First-principles data

LiSbF6 [R-3], (11-20) surface by r2SCAN -> surface energy σ 0.25 J/m²
Ba3Fe2Sc2As2O5 [I4/mmm] by r2SCAN -> enthalpy of formation -2.48 eV/atom